DFT results

Within r²SCAN, orthorhombic Sc-Zn-Sn compound ScZn$_2$Sn$_2$ in Cmcm, orthorhombic is found to have an elastic stiffness C44 of 37.7 GPa, an elastic stiffness C55 of 47.5 GPa and an elastic stiffness C66 of 37.1 GPa.
Within r²SCAN, Sm-type Ho is found to have an elastic stiffness C11 of 86.3 GPa, an elastic stiffness C12 of 26.7 GPa, an elastic stiffness C13 of 17.4 GPa, an elastic stiffness C33 of 89.7 GPa, an elastic stiffness C44 of 26.8 GPa and an elastic stiffness C14 of 5.1 GPa.
RbBaVS4 in P21/m was studied in r²SCAN+rVV10, where its elastic stiffness C11 equals 34.2 GPa, its elastic stiffness C12 equals 7.9 GPa, its elastic stiffness C13 equals 14.2 GPa, its elastic stiffness C22 equals 49.9 GPa, its elastic stiffness C23 equals 11.6 GPa and its elastic stiffness C33 equals 35.7 GPa.
Within r²SCAN, TaCo2B2 in I4/mmm is found to have an elastic stiffness C11 of 520 GPa, an elastic stiffness C12 of 230 GPa, an elastic stiffness C13 of 193 GPa, an elastic stiffness C33 of 569 GPa, an elastic stiffness C44 of 221 GPa and an elastic stiffness C66 of 257 GPa.
tetragonal Ni-Rh-Zn compound Ni$_4$RhZn$_5$ in P4/mmm, tetragonal was studied in r²SCAN, where its elastic stiffness C11 equals 193 GPa, its elastic stiffness C12 equals 184 GPa, its elastic stiffness C13 equals 145 GPa, its elastic stiffness C33 equals 244 GPa, its elastic stiffness C44 equals 114 GPa and its elastic stiffness C66 equals 125 GPa.
Within r²SCAN, orthorhombic yttrium platinum germanide YPt$_2$Ge in Cmcm, orthorhombic is found to have an elastic stiffness C11 of 203 GPa, an elastic stiffness C12 of 137 GPa, an elastic stiffness C13 of 130 GPa, an elastic stiffness C22 of 208 GPa, an elastic stiffness C23 of 82.5 GPa and an elastic stiffness C33 of 315 GPa.
Within r²SCAN, tetragonal Mg-Zn-Ga compound Mg$_4$ZnGa in P4/mmm, tetragonal is found to have an elastic stiffness C11 of 69.2 GPa, an elastic stiffness C12 of 32.3 GPa, an elastic stiffness C13 of 43.7 GPa, an elastic stiffness C33 of 54.4 GPa, an elastic stiffness C44 of 32.0 GPa and an elastic stiffness C66 of 31.1 GPa.
monoclinic barium copper phosphide BaCu$_{10}$P$_4$ in C2/m, monoclinic was studied in r²SCAN, where its elastic stiffness C44 equals 47.7 GPa, its elastic stiffness C55 equals 35.7 GPa, its elastic stiffness C66 equals 36.6 GPa, its elastic stiffness C15 equals 11.0 GPa, its elastic stiffness C25 equals -11.4 GPa and its elastic stiffness C35 equals 2.9 GPa.
monoclinic barium platinum indium silicide Ba$_2$Pt$_6$InSi in C2/m, monoclinic was studied in r²SCAN, where its elastic stiffness C11 equals 137 GPa, its elastic stiffness C12 equals 81.5 GPa, its elastic stiffness C13 equals 77.1 GPa, its elastic stiffness C22 equals 156 GPa, its elastic stiffness C23 equals 76.6 GPa and its elastic stiffness C33 equals 140 GPa.
Within r²SCAN, monoclinic iron gallium boride Fe$_3$GaB in C2/m, monoclinic is found to have an elastic stiffness C44 of 59.5 GPa, an elastic stiffness C55 of 66.9 GPa, an elastic stiffness C66 of 122 GPa, an elastic stiffness C15 of -18.8 GPa, an elastic stiffness C25 of 7.1 GPa and an elastic stiffness C35 of -3.1 GPa.
monoclinic Ba$_2$CuPO in P2$_1$/m, monoclinic was studied in r²SCAN, where its elastic stiffness C44 equals 32.4 GPa, its elastic stiffness C55 equals 26.5 GPa, its elastic stiffness C66 equals 25.2 GPa, its elastic stiffness C15 equals -3.7 GPa, its elastic stiffness C25 equals 0.3 GPa and its elastic stiffness C35 equals 5.4 GPa.
Ni3P-type Ta$_3$Ge was studied in r²SCAN, where its elastic stiffness C11 equals 294 GPa, its elastic stiffness C12 equals 192 GPa, its elastic stiffness C13 equals 141 GPa, its elastic stiffness C33 equals 368 GPa, its elastic stiffness C44 equals 66.4 GPa and its elastic stiffness C66 equals 114 GPa.
Within r²SCAN, Sc6IrO12 in R-3 is found to have an elastic stiffness C11 of 266 GPa, an elastic stiffness C12 of 141 GPa, an elastic stiffness C13 of 120 GPa, an elastic stiffness C33 of 307 GPa, an elastic stiffness C44 of 95.8 GPa and an elastic stiffness C14 of -20.1 GPa.
Within r²SCAN, tetragonal calcium scandium sulfide Ca$_4$ScS$_5$ in I4/mmm, tetragonal is found to have an elastic stiffness C11 of 128 GPa, an elastic stiffness C12 of 53.3 GPa, an elastic stiffness C13 of 23.1 GPa, an elastic stiffness C33 of 152 GPa, an elastic stiffness C44 of 38.6 GPa and an elastic stiffness C66 of 66.6 GPa.
monoclinic Ca$_4$Al$_2$Si$_2$O$_{11}$ in C2, monoclinic was studied in r²SCAN, where its elastic stiffness C11 equals 272 GPa, its elastic stiffness C12 equals 111 GPa, its elastic stiffness C13 equals 60.6 GPa, its elastic stiffness C22 equals 286 GPa, its elastic stiffness C23 equals 64.2 GPa and its elastic stiffness C33 equals 351 GPa.
Within r²SCAN+rVV10, rhombohedral ordered CdTe$_{0.2}$S$_{0.8}$ in R3m, rhombohedral is found to have an elastic stiffness C11 of 84.0 GPa, an elastic stiffness C12 of 46.3 GPa, an elastic stiffness C13 of 41.2 GPa, an elastic stiffness C33 of 89.2 GPa, an elastic stiffness C44 of 12.3 GPa and an elastic stiffness C14 of -6.7 GPa.
Within r²SCAN, hexagonal NaSm$_3$GeS$_7$ in P6$_3$, hexagonal is found to have an elastic stiffness C11 of 117 GPa, an elastic stiffness C12 of 37.9 GPa, an elastic stiffness C13 of 54.3 GPa, an elastic stiffness C33 of 86.9 GPa and an elastic stiffness C44 of 44.4 GPa.
tetragonal AgGaGeTe$_4$ in I-4, tetragonal was studied in r²SCAN+rVV10, where its elastic stiffness C11 equals 48.1 GPa, its elastic stiffness C12 equals 22.4 GPa, its elastic stiffness C13 equals 28.7 GPa, its elastic stiffness C33 equals 52.0 GPa, its elastic stiffness C44 equals 26.1 GPa and its elastic stiffness C66 equals 24.8 GPa.
Within r²SCAN, Cu3FeSe4 in Pmn21 is found to have an elastic stiffness C11 of 87.5 GPa, an elastic stiffness C12 of 59.4 GPa, an elastic stiffness C13 of 57.0 GPa, an elastic stiffness C22 of 87.5 GPa, an elastic stiffness C23 of 56.6 GPa and an elastic stiffness C33 of 126 GPa.
triclinic sodium cobalt oxide Na$_{10}$Co$_4$O$_9$ in P-1, triclinic was studied in r²SCAN+U, where its elastic stiffness C24 equals -2.0 GPa, its elastic stiffness C25 equals -1.0 GPa, its elastic stiffness C26 equals 0.6 GPa, its elastic stiffness C34 equals -1.6 GPa, its elastic stiffness C35 equals -6.8 GPa and its elastic stiffness C36 equals 3.2 GPa.
orthorhombic calcium yttrium selenide CaY$_2$Se$_4$ in Imma, orthorhombic was studied in r²SCAN+rVV10, where its elastic stiffness C11 equals 99.3 GPa, its elastic stiffness C12 equals 32.0 GPa, its elastic stiffness C13 equals 18.6 GPa, its elastic stiffness C22 equals 78.8 GPa, its elastic stiffness C23 equals 18.9 GPa and its elastic stiffness C33 equals 120 GPa.
Within r²SCAN, hexagonal Ca$_2$Cu$_2$SbP in P-6m2, hexagonal is found to have an elastic stiffness C11 of 158 GPa, an elastic stiffness C12 of 55.2 GPa, an elastic stiffness C13 of 32.2 GPa, an elastic stiffness C33 of 83.5 GPa and an elastic stiffness C44 of 35.0 GPa.
monoclinic C$_6$H$_{10}$N$_8$S$_2$ in C2/c, monoclinic was studied in r²SCAN+rVV10, where its elastic stiffness C11 equals 23.3 GPa, its elastic stiffness C12 equals 10.6 GPa, its elastic stiffness C13 equals 16.3 GPa, its elastic stiffness C22 equals 38.4 GPa, its elastic stiffness C23 equals 8.5 GPa and its elastic stiffness C33 equals 17.4 GPa.
Within r²SCAN, orthorhombic manganese cobalt antimonide Mn$_5$Co$_6$Sb in Immm, orthorhombic is found to have an elastic stiffness C11 of 363 GPa, an elastic stiffness C12 of 146 GPa, an elastic stiffness C13 of 82.3 GPa, an elastic stiffness C22 of 302 GPa, an elastic stiffness C23 of 141 GPa and an elastic stiffness C33 of 359 GPa.
Within r²SCAN, monoclinic calcium gold silicide Ca$_3$Au$_4$Si$_2$ in C2/m, monoclinic is found to have an elastic stiffness C46 of 1.0 GPa.
Within r²SCAN+U, Sr2CoRuO6 in C2/m is found to have an elastic stiffness C11 of 334 GPa, an elastic stiffness C12 of 121 GPa, an elastic stiffness C13 of 96.4 GPa, an elastic stiffness C22 of 253 GPa, an elastic stiffness C23 of 106 GPa and an elastic stiffness C33 of 251 GPa.
Within r²SCAN, monoclinic Au$_3$SiP$_7$ in P2$_1$/m, monoclinic is found to have an elastic stiffness C11 of 194 GPa, an elastic stiffness C12 of 74.4 GPa, an elastic stiffness C13 of 45.8 GPa, an elastic stiffness C22 of 180 GPa, an elastic stiffness C23 of 40.8 GPa and an elastic stiffness C33 of 214 GPa.
Within r²SCAN, monoclinic Ru-Zn-Ga compound RuZn$_2$Ga in P2$_1$/m, monoclinic is found to have an elastic stiffness C44 of 62.6 GPa, an elastic stiffness C55 of 44.1 GPa, an elastic stiffness C66 of 74.1 GPa, an elastic stiffness C15 of 46.1 GPa, an elastic stiffness C25 of -15.7 GPa and an elastic stiffness C35 of -11.1 GPa.
cubic copper chromium sulfide CuCr$_4$S$_8$ in F-43m, cubic was studied in r²SCAN, where its elastic stiffness C11 equals 113 GPa, its elastic stiffness C12 equals 48.8 GPa and its elastic stiffness C44 equals 39.7 GPa.
Within r²SCAN, HfCu2P2 in P-3m1 is found to have an elastic stiffness C11 of 254 GPa, an elastic stiffness C12 of 88.6 GPa, an elastic stiffness C13 of 84.7 GPa, an elastic stiffness C33 of 238 GPa, an elastic stiffness C44 of 59.6 GPa and an elastic stiffness C14 of 16.6 GPa.
Within r²SCAN, tetragonal Y-Ag-Au compound YAgAu in P4/mmm, tetragonal is found to have an elastic stiffness C11 of 118 GPa, an elastic stiffness C12 of 79.8 GPa, an elastic stiffness C13 of 73.1 GPa, an elastic stiffness C33 of 177 GPa, an elastic stiffness C44 of 31.6 GPa and an elastic stiffness C66 of 67.9 GPa.
Within r²SCAN, monoclinic scandium hafnium carbide Sc$_2$Hf$_2$C$_3$ in C2/m, monoclinic is found to have an elastic stiffness C46 of -1.8 GPa.